DFT results

DFT (r2SCAN) gives TaNb2Mo5 [I4/mmm] (remark: without LO-TO splitting) a highest phonon wavenumber at q = 0 (without LO–TO splitting) of 261 cm⁻¹.
PBEsol on HSE06 bands with spin–orbit coupling predicts that Be2SSe [P-4m2] (remark: doubtful) has an electron mobility averaged over all directions at 300 K of 618.4 cm²/(V s), a basal-plane electron mobility at 300 K of 528.7 cm²/(V s), an electron mobility parallel to c at 300 K of 797.6 cm²/(V s), an isotropically averaged hole mobility (T = 300 K) of 228.9 cm²/(V s), a basal-plane hole mobility at 300 K of 243.3 cm²/(V s) and a mobility of holes in the c direction at 300 K of 200.1 cm²/(V s).